DFT-PBEsol run on cubic Zn₄TeSe₃ in P4̄3m, No. 215 finished: density = 5.483 g/cm³, mean distance to the nearest neighbour = 2.474 Å, lattice constant a = 5.745 Å, mean distance from Te to its 4 nearest neighbours = 2.577 Å, mean distance from Se to its 4 nearest neighbours = 2.459 Å
DFT-PBEsol run on cubic AlN (aluminum nitride) in Fm3̄m, No. 225, (001)-oriented surface, 10.1 Å film finished: surface energy = 1.55 J/m2
rev-vdW-DF2 run on rhombohedral boron nitride, two-dimensional structure, 5 layers (remark: doubtful) finished: electron affinity = 1.62 eV; vs experiment: BN (cubic, F-43m): electron affinity = -0.3 eV
PBEsol+D3 run on trigonal Ga₂AlP₃ (gallium aluminum phosphide) in P3m1, No. 156, neutral point defect v_P (next to 3 Al and 1 Ga), 24-atom cell (remark: doubtful: the moment doesn't fit the electron count, so bands are partly filled on this k-mesh) finished: calculated widest gap near the Fermi level = 0.465 eV, calculated gap between filled and empty levels = 0.000 eV
PET-OMat-S (machine-learned potential) run on vaesite (nickel disulfide), (110)-oriented surface, 5.9 Å film finished: surface energy = 0.52 J/m2
DFT-PBEsol run on orthorhombic Pd₃P (palladium phosphide) in Pnma, No. 62, (010)-oriented surface, 11.1 Å film finished: surface energy = 1.49 J/m2
DFT-HSE06 run on Al3PN2 in Cmc21, (110) surface, 10.1 Å film finished: calculated smallest direct gap = 3.508 eV
DFT-PBEsol run on tetragonal PbSiGe₂ in P4̄m2, No. 115, point defect Sb_Si, 1 in 8 finished: lattice constant a = 4.192 Å, lattice constant c = 6.036 Å, mean distance from the doped site to its 4 nearest neighbours = 2.707 Å, change in volume per atom = 2.595 %
DFT-PBEsol run on trigonal RhCo₂ intermetallic in P3̄m1, No. 164, (101̄0)-oriented surface, 4.5 Å film finished: density of states within about 0.2 eV of the Fermi level = 1.421 states/eV per atom, spin polarisation near the Fermi level = -46.24 %, largest spin moment on one atom = 1.998 μB
DFT-PBE run on marcasite FeTe2 in Pnnm, (010) surface, 9.2 Å film (remark: doubtful: it includes the strain energy of another functional's geometry) finished: surface energy = 0.89 J/m2
DFT-r2SCAN run on rhombohedral Ge₉Si in R3m, No. 160, neutral point defect v_Ge (site 5 of 9), 40-atom cell, Si-rich (remark: doubtful: it includes the strain energy of another functional's geometry) finished: formation energy = 2.68 eV
PET-OMat-S (machine-learned potential) run on hexagonal MoTaS₂Se₂ in P6̄m2, No. 187, neutral point defect Mo_Ta, 24-atom cell, from the pure elements (remark: doubtful: it includes the strain energy of another functional's geometry) finished: formation energy = 0.50 eV